Calculations on the reaction CHCHCCH(O)CH2CH2CCH* + O* → CHCHCCH(O)CH2CH2CC* + OH* on Rh(100) with r2SCAN+rVV10//rev-vdW-DF2 (remark: the same calculation in rev-vdW-DF2 missed its lab check) yield an activation energy Ea (reference: reactants adsorbed separately) of 1.28 eV.
Calculations on the reaction Mo(PhEt)2* + O* → Mo(cyclo[C(CHCH3)CHCHCHCHCH])(PhEt)* + OH* on Mo(321) precovered with 7.8 O per nm² (1.67 nm² cell, PhEt: ethylbenzene) with optB88-vdW//rev-vdW-DF2 (remark: the same calculation in rev-vdW-DF2 missed its lab check on clean surfaces' barriers; a pose with a barely broken bond is lower; an adsorbate's ring lies on the surface, and has nearly left its metal; an adsorbed state may be short-lived; the layer rearranges into a higher form than its reference, and a lower one may exist; the barrier may be far too high, as the path may not begin at the reactant's lowest pose; only an estimate, as no saddle converged) yield an activation energy Ea (reference: reactants adsorbed separately) of 1.83 eV.
Calculations on the reaction IrF* + H* → Ir* + HF* on Ir(100) with optB88-vdW//rev-vdW-DF2 (remark: the same calculation in rev-vdW-DF2 missed its lab check; the saddle is only one stage's, and another may be higher; DFT didn't follow the whole path) yield an activation energy Ea (reference: reactants adsorbed separately) of 1.44 eV.
With rev-vdW-DF2, we obtain for I abstraction by adsorbed Al(CH₃CH(CH₂)CH₃)3 from CuI* to form Al(CH₃CH(CH₂)CH₃)3I* and Cu* over θ phase CuAl₂(101) terminated by Al and Cu (remark: this method missed its lab check; only an estimate, as no saddle converged) an activation energy Ea (reference: reactants adsorbed separately) of 0.37 eV.
Calculations on the NH₃* + F* → NH₂* + HF* reaction on the tetragonal polymorph of MoSi₂, (110) surface, Mo/Si-terminated with rev-vdW-DF2 (remark: this method missed its lab check) yield an activation energy Ea (reference: reactants adsorbed separately) of 1.26 eV.
Calculations on the reaction Ru(C2H5)Cp(CO)2* + O* → Ru(C2H5)Cp(CO)* + CO2* on Ru(0001) precovered with 7.5 O per nm² (1.59 nm² cell) with r2SCAN+rVV10//rev-vdW-DF2 (remark: the same calculation in rev-vdW-DF2 missed its lab check on clean surfaces' barriers; an adsorbed state may be short-lived; the barrier may be far too high, as the path may not begin at the reactant's lowest pose; the barrier may be too low, as DFT didn't follow the whole path) yield an activation energy Ea (reference: reactants adsorbed separately) of 1.95 eV.
With RPBE//rev-vdW-DF2, we obtain for Si₃H₈* + F* → SiH₃SiH₂SiH₂* + HF* on the Si-terminated HfSi(210) surface (b < c < a) (remark: an adsorbate has partly split; the barrier may be too low, as DFT didn't follow the whole path) an activation energy Ea (reference: reactants adsorbed separately) of 1.79 eV.
With r2SCAN+rVV10//rev-vdW-DF2, we obtain for the reaction H2* + Cl* → HCl* + H* on Al-terminated D023-ZrAl3(110) (remark: the same calculation in rev-vdW-DF2 missed its lab check; DFT didn't follow the whole path) an activation energy Ea (reference: reactants adsorbed separately) of 1.57 eV.